Calculated properties

| Crystal | Symmetry | System | Functional | Remark | Result | experiment |
|---|---|---|---|---|---|---|
| RuAl | Amm2 | - | r2SCAN meta-GGA | - | crystallographic density Dx 6.951 g/cm³; mean nearest-neighbour distance 2.451 angstrom; a-axis lattice constant 3.050 angstrom; b lattice parameter 9.235 angstrom; lattice parameter c 6.517 angstrom; Ru-site bond distance averaged over the first neighbor shell 2.743 angstrom | RuAl (B2, Pm-3m): density 7.95 g/cm³ |
| MgZnAl | F4̄3m, No. 216 | - | DFT (PBEsol) | - | D(E) averaged from about 0.2 eV below to about 0.2 eV above EF 0.343 states/eV per atom; average Fermi velocity 10.05 10⁵ m/s; Voigt–Reuss–Hill shear modulus 33.97 GPa; E_VRH 85.63 GPa; elastic stiffness constant C11 100.3 GPa; elastic stiffness constant C12 39.17 GPa | - |
| TlCoF₆ | R3̄, No. 148 | - | DFT (PBEsol) | - | magnetic moment per atom 0.50 Bohr magnetons per atom | - |
| V₂TiSiC₄ | P3m1, No. 156 | uniaxially strained by +0.75% along [0001] | DFT (PBEsol) | - | cell volume per atom 11.4 Å3/atom | - |
| YAuAgIn | F4̄3m, No. 216 | - | DFT (PBEsol) | - | B0 99 GPa | - |
| Ag₄Au₂In | Cm, No. 8 | - | PET-OMAD-S (machine-learned potential) | - | cell volume per atom 17.3 Å3/atom | - |
| Ta₄Nb₇Mo | I4/mmm, No. 139 | - | DFT (PBEsol) | - | theoretical Eg 0.00 eV | - |
| ZnGa₂ZrN₄ | I4̄, No. 82 | - | r²SCAN+D3(BJ) | without LO-TO splitting | highest-frequency Γ mode without LO–TO splitting 708 cm-1 | - |
| K2Li2PbO4 | C2/m | - | DFT (PBEsol) | - | wavenumber of the lowest-lying optical phonon at the Brillouin zone centre (negative if imaginary) 73.08 cm-1 | - |
| CsRbGeBr4 | I4mm | - | HISS | - | theoretical Eg 2.01 eV | - |
| In₂Al₅P₃Bi₄ | R3m, No. 160 | - | HSE06 hybrid DFT | - | cell volume per atom 28.2 Å3/atom | - |
| CaHe₂ZrF₆ | Fm3̄m, No. 225 | - | HSE06 hybrid DFT | - | theoretical minimum direct band gap 9.248 eV | - |